[HSE06 hybrid DFT] InGa3P2As2 [P3m1], neutral P vacancy (next to 1 Ga and 3 In), 32-atom cell (remark: doubtful): net μ_spin per cell = 0.500 μB, largest local magnetic moment (spin contribution) = 0.065 μB
[r2SCAN meta-GGA] L12 MnPt3 [Pm-3m], Al substituting for Pt, 1 in 24 (remark: doubtful): net μ_spin per cell = 35.1 μB